Computed values

Calculations on the reaction Ru(acac)2(CO)2(g) + 18 H2O(g) → Ru(s) + 12 CO2(g) + 25 H2(g) (acac: acetylacetonate) with optB88-vdW//rev-vdW-DF2 (remark: this method missed its lab check, putting depositions too far uphill) yield an electronic energy change of the reaction, ΔE of 8.68 eV, a Gibbs free energy of reaction at 200 °C and 1 bar partial pressure of each gas of -5.39 eV, a Gibbs free energy of reaction at 300 °C and 1 bar partial pressure of each gas of -7.36 eV and a Gibbs free energy of reaction at 400 °C and 1 bar partial pressure of each gas of -9.41 eV.